Computed values

According to PBEsol on r2SCAN+rVV10 geometries, an isolated slab of 6 cation layers cleaved from bulk rutile SnO2 (P42/mnm) along the (110) plane (2×1 in-plane supercell, bare slab, 1 Zn replacing Sn plus 1 O vacancy in a 43 Å² cell, dopants in the topmost cation layer) (remark: the same calculation in r2SCAN+rVV10 missed its lab check) has a dopant segregation energy referenced to the mid-film site, negative when segregation is favored of -1.633 eV per Zn.

According to r2SCAN+rVV10, a free-standing (101) slab of tetragonal (P42/nmc) Hf0.5Zr0.5O2 with 6 cation layers (indexing cell 3.6 × 3.6 × 5.2 Å, Hf–Zr alternating-plane order, bare faces, 1 Zn-for-Hf and 1 O vacancy per 45 Å² cell, dopants in the second cation layer from the surface) (remark: this method missed its lab check; the doped film is only metastable; the doped film is only metastable with the dopants in the middle; includes a rearrangement of a face with the dopants in the middle) has a dopant segregation energy referenced to the mid-film site, negative when segregation is favored of -1.001 eV per Zn.